Calculated properties

Sc3ZnO in Cmcm
functional: DFT (r2SCAN)
D(E_F): 0.44 per eV per atom

WMo2Te4Se2 in P3m1, No. 156
functional: r²SCAN+rVV10 shifted to the HSE06 gap
static refractive index n(0): 3.79
ion-clamped dielectric constant: 14.3
589 nm refractive index: 4.62
birefringence Δn at long wavelengths: 0.838
refractive-index anisotropy at 589 nm: 1.240
absorption threshold for vertical transitions at α = 1 μm⁻¹: 1.36 eV

Cs2CuHgCl6 in I4/mmm, No. 139
functional: r²SCAN+rVV10
volume per atom: 27.9 Å³ per atom

Ba7In(BO3)6 in R-3
functional: DFT (r2SCAN)
Ba 5d contribution to N(E_F) in states per eV per Ba atom: 0.045
In 5s contribution to N(E_F) in states per eV per In atom: 0.005
In 5p contribution to N(E_F) in states per eV per In atom: 0.010
B 2p contribution to N(E_F) in states per eV per B atom: 0.003
O 2p contribution to N(E_F) in states per eV per O atom: 0.64